First-principles data

PBEsol (partly with r2SCAN force constants) + T-matrix and Boltzmann transport gives a chromium substitutional on aluminum in α-aluminum oxide (charge -1, 4 unpaired electrons, no free-carrier scattering, 1e20 defects/cm³) (remark: the same calculation in r2SCAN missed its lab check on dopants that give free carriers; the defect's scattering is probably a little low; leaves out scattering by the defect's spin or reorientation; sensitive to a small gap between the defect's levels) a mean phonon-defect scattering rate at 2 THz (force-constant perturbation only) of 0.90 ns⁻¹, a mean phonon-defect scattering rate at 3 THz (force-constant perturbation only) of 6.0 ns⁻¹, a mean phonon-defect scattering rate at 4 THz (force-constant perturbation only) of 31 ns⁻¹, a mean phonon-defect scattering rate at 6 THz (force-constant perturbation only) of 94 ns⁻¹, a mean phonon-defect scattering rate at 8 THz (force-constant perturbation only) of 89 ns⁻¹ and a mean phonon-defect scattering rate at 12 THz (force-constant perturbation only) of 110 ns⁻¹.
RPBE + harmonic transition-state theory on rescaled rev-vdW-DF2 geometries and vibrations predicts that subsurface N migration toward the (100) surface of Rh (the most weakly bound atom of an adsorbed layer of 5.2 N atoms/nm² (3 per cell), with the others left on the surface, from its most stable site 2.15 to 4.3 Å deep to that up to 2.15 Å deep) (remark: not checked against measurements) has a common logarithm of the first-order rate constant (s⁻¹) at 200 °C of 1.6, a common logarithm of the first-order rate constant (s⁻¹) at 300 °C of 3.6 and a common logarithm of the first-order rate constant (s⁻¹) at 400 °C of 5.0.
HSE predicts that Hf on La's site next to N on O's site in hexagonal La2O3 in P-3m1 (in its lowest form at each charge) (remark: the supercell may bias an open shell's anisotropy; its two charges lie on unlike sites or axes; not checked against measurements) has a (+3/0) charge transition level above the VBM at -1.5% hydrostatic volume change of 2.062 eV, a (+3/0) charge transition level above the VBM at +1.5% hydrostatic volume change of 2.109 eV, an ε(+3/0) − E_VBM at -2% biaxial (001) strain of 1.967 eV, an ε(+3/0) − E_VBM at +2% biaxial (001) strain of 2.107 eV, an ε(+3/0) − E_VBM for the lowest-energy orientation under [100] uniaxial stress at -1% strain of 2.049 eV and an ε(+3/0) − E_VBM for the lowest-energy orientation under [100] uniaxial stress at +1% strain of 2.084 eV.
RPBE//rev-vdW-DF2 predicts that the reaction CH3OH* → CH3* + OH* on Ir(111) precovered with 7.8 Cl per nm² (1.03 nm² cell) (remark: the layer rearranges into a higher form than its reference, and a lower one may exist; the search may have missed a lower arrangement of the layer; a lower path, on which other bonds change too, may exist; the reactant is unbound in this method, so this means little) has a forward barrier Ea,fwd, referenced to the adsorbed reactant of 2.84 eV.